First-principles data

1. orthorhombic Co$_3$FeMn$_2$P$_3$ [Amm2]: LDA (remark: doubtful: it includes the strain energy of another functional's geometry) energy of mixing from MnCoP and FeCoP in the P-62m structure -3.248 meV/atom